Calculated properties

LiSrP (11-20) surface (#194), 4.3 Å slab
functional: AM05
remark: doubtful: it includes the strain energy of another functional's geometry
surface formation energy: 0.76 J/m²